1. InAl5As4P2 (space group P3m1), at 6 GPa: MACE-MPA-0+D3(BJ) (machine-learned potential) volume 21.4 Å³/atom
2. AgCuBi (space group I4/mmm): DFT (PBEsol) volume 19.5 Å³/atom
3. V4ZnAlC2 (space group P-6m2): r2SCAN meta-GGA volume 11.8 Å³/atom
4. Mo5Ni (space group C2/m): HSE06 hybrid DFT calculated band gap 0.00 eV
5. cubic Laves phase YCo2 (space group Fd-3m), +1.6% biaxial strain in the (111) plane: MACE-MPA-0 (machine-learned potential) energy relative to the unstrained cell 3.581 meV/atom, mean in-plane stress, positive in tension 2.292 GPa
6. PbMn2F6 (space group P-31m): SevenNet-l3i5 (machine-learned potential) bulk modulus 63 GPa
7. Sn2TiSe5Te (space group P3m1): PET-OMat-S (machine-learned potential) (remark: doubtful: it includes the strain energy of another functional's geometry) formation energy -0.50 eV/atom
8. TiPd2 (space group I4/mmm), at 15 GPa: SCAN density of states within about 0.2 eV of the Fermi level 0.606 states/eV per atom, mean Fermi velocity 3.580 10⁵ m/s